DFT results

Mo3KS3 (space group P63/m) by r2SCAN+rVV10 → Mo 4d contribution to N(EF) in states per eV per Mo atom 0.014, S 3p contribution to N(EF) in states per eV per S atom 0.002
Sn4Co2BaO11 (space group C2/c) by r2SCAN+U → ΔEf -1.97 eV/atom
C8H8F4I2N2 (space group P21/c) by r2SCAN+rVV10 → me* (DOS) 9.4 m₀, effective conduction band density of states (300 K) 7.3e+20 cm^-3, energy difference between the first and second conduction bands 0.00 eV, valence-band hole effective mass 7.7 m₀, hole DOS effective mass 12 m₀, effective DOS Nv (T = 300 K) 1e+21 cm^-3
ZrPbO3 (space group P4mm) by r2SCAN shifted to the HSE06 gap → ordinary refractive index at 589 nm 2.38, refractive index at 589 nm for light polarized along c 2.36 [experiment: ZrPbO3 (Pbam): refractive index = 2.18 (at 589 nm, middle principal value), refractive index = 2.2 (at 589 nm, greatest principal value)]
Sn6In2Ba (space group Immm) by r²SCAN → DOS at the Fermi level 0.43 per eV per atom
Ni2Zr3Hf (space group P4mm) by r²SCAN → average Bader volume of Hf 17.8 Å3, average Bader volume of Zr 17.4 Å3, average Bader volume of Ni 19.0 Å3
Ir6MnSc5 (space group Immm) by r²SCAN → d(log moment)/d(log volume) 0.50, bulk modulus B 183 GPa
FeYbTeO6 (space group P-31c) by r2SCAN+U → average Yb Bader charge 2.27 e, average Fe Bader charge 1.95 e, average Te Bader charge 3.46 e, average O Bader charge -1.28 e
LiRhGeO4 (space group Imma) by r²SCAN → principal EFG component Vzz at the Li site -0.025 ×10²¹ V/m², EFG asymmetry (Li) 0.81, magnitude of e²qQ/h at the Li site 0.024 MHz, highest-frequency Li NQR line 0.013 MHz, principal EFG component Vzz at the Rh site 1.88 ×10²¹ V/m², EFG asymmetry (Rh) 0.93
Sr3CaO4 (space group Cmmm) by r²SCAN → me* (DOS) 0.76 m₀, effective conduction band density of states (300 K) 1.7e+19 cm^-3, energy difference between the first and second conduction bands 0.05 eV, valence-band hole effective mass 1.4 m₀, hole DOS effective mass 3.8 m₀, effective DOS Nv (T = 300 K) 1.9e+20 cm^-3
CsNa2Ca2F7 (space group I4/mmm) by r²SCAN → r2SCAN-calculated gap in the absence of spin-orbit effects 7.46 eV
CsAgB2Br8 (space group P-3) by r2SCAN+rVV10 → principal EFG component Vzz at the Cs site 2.10 ×10²¹ V/m², EFG asymmetry (Cs) 0.00, magnitude of e²qQ/h at the Cs site 0.174 MHz, highest-frequency Cs NQR line 0.037 MHz, principal EFG component Vzz at the Ag site -0.72 ×10²¹ V/m², EFG asymmetry (Ag) 0.00
α-Zr (space group P63/mmc) by r²SCAN → shear elastic modulus 41.1 GPa, elastic modulus (E) 108 GPa, negative ratio of transverse to axial strain 0.31, mass density 6.45 g/cm^3, bulk modulus B 95.3 GPa, AU 0.14 [experiment: shear modulus = 34.5 GPa (hcp), Young's modulus = 95 GPa (298 K, commercial purity), Poisson's ratio = 0.34 (alpha, hcp), density = 6.506 g/cm³ (at STP), bulk modulus = 91.1 GPa]
Sc6GaP2 (space group Immm) by r²SCAN → minimum scandium–phosphorus bond distance d_min 2.55 angstrom, minimum gallium–phosphorus bond distance d_min 2.72 angstrom, minimum scandium–gallium bond distance d_min 2.90 angstrom
Sn4Ni4Y3 (space group Immm) by r²SCAN → unscreened Drude plasma frequency ħω_p 3.80 eV, lowest principal unscreened plasma frequency 2.76 eV, first (lowest) plasmon energy 14.29 eV, plasmonic quality factor −ε1/ε2 at 633 nm 0.28, solar absorptance of an opaque sample 45 %, visible transmittance T_vis at a film thickness of 10 nm 45 %
PaSr2Tl3Se6 (space group C2/m) by r2SCAN+rVV10 → formation energy relative to the convex hull 0.0 meV/atom, atomisation energy per atom 4.29 eV/atom, mass density 6.68 g/cm^3, heat of formation with spin-orbit effects included -1.429 eV/atom
PaPm2Rb2Se6 (space group C2/m) by r2SCAN+rVV10 (remark: 4f levels left out) → formation energy relative to the convex hull 8 meV/atom, mass density 5.15 g/cm^3, net magnetisation without the 4f contribution 1 μB per formula unit, heat of formation with spin-orbit effects included -1.902 eV/atom
Al3CuRh2Zr2Hf (space group Amm2) by r²SCAN → ρ × λ (worst axis) 74.5 ×10⁻¹⁶ Ω m²
Fe5Pt (space group P4/mmm) by r²SCAN → modulus of the Pt atomic spin moment with SO coupling 0.56 Bohr magnetons, total spin magnetization with SOC 14.72 μB per formula unit
C12H16Cl2N2O (space group P-1) by r2SCAN+rVV10 shifted to the HSE06 gap → photon energy at which the direct absorption coefficient reaches 1 μm⁻¹ 3.48 eV, calculated energy difference ΔE (absorption onset minus band gap) 0.12 eV, photon energy at which the direct absorption coefficient reaches 10 μm⁻¹ 4.58 eV, optical absorption coefficient for vertical transitions at a wavelength of 589 nm 0.00 per μm, ideal solar cell efficiency for a 0.5 μm thick absorber with direct absorption only 1.2 %
Sn2CdBeP4 (space group I-4) by r²SCAN → average Be Bader charge 1.61 e, average Cd Bader charge 0.60 e, average Sn Bader charge 1.03 e, average P Bader charge -1.07 e
SrCeAgSe3 (space group Cmcm) by r2SCAN+rVV10 shifted to the HSE06 gap → refractive index n along [100] at λ = 589 nm 2.51, n (E ∥ b, λ = 589 nm) 2.47, refractive index at 589 nm for light polarized along c 2.48
Ag2MgAlTe4 (space group I-4) by r2SCAN+rVV10 → DOS at the Fermi level 0.86 per eV per atom
C12H12CuN8 (space group P-1) by r2SCAN+rVV10 → electron band mass 16.00 m₀
Cr2MnK2Se6 (space group C2/m) by r2SCAN+rVV10 → net spin moment 0.82 μ_B/atom
Cd2Rb2Te2S (space group C2/m) by r2SCAN+rVV10 → hole eff. mass (b direction) 0.33 m₀, hole effective mass at 9 degrees from the direction perpendicular to the ab plane 2.9 m₀, hole band mass in a direction inclined at 9° to [100] 4.5 m₀
NpTl3I8 (space group C222) by r2SCAN+U → plasma frequency ωp 1.28 eV, root-mean-square Fermi velocity 2.90 ×10⁵ m/s, resistivity–mean free path product (ρλ) 96.6 ×10⁻¹⁶ Ω m², plasma frequency along the direction where it is lowest 0.43 eV, plasma frequency along the direction where it is highest 1.83 eV, resistivity–mean free path product along the best axis 53.8 ×10⁻¹⁶ Ω m²
ZrCe3Tl3Se8 (space group R-3m) by r2SCAN+rVV10 → average volume per atom 31.7 Å³/atom
BiCs3F6 (space group P21/c) by r²SCAN → average volume per atom 24.8 Å³/atom
Cu2SrCs2Cl6 (space group C2/m) by r2SCAN+rVV10 → me* (DOS) 0.47 m₀, effective conduction band density of states (300 K) 8.2e+18 cm^-3, energy difference between the first and second conduction bands 0.85 eV, valence-band hole effective mass 7.2 m₀, hole DOS effective mass 7.7 m₀, effective DOS Nv (T = 300 K) 5.3e+20 cm^-3
β-Al3Dy by r²SCAN → lightness (L*) 82, color coordinate a* 1, yellowness (b*) 0.00, CIELAB chroma C* 1
TaYO4 (space group P21/c) by r²SCAN → me* (DOS) 1.3 m₀, effective conduction band density of states (300 K) 3.6e+19 cm^-3, energy difference between the first and second conduction bands 0.78 eV, valence-band hole effective mass 2.9 m₀, hole DOS effective mass 3.4 m₀, effective DOS Nv (T = 300 K) 1.6e+20 cm^-3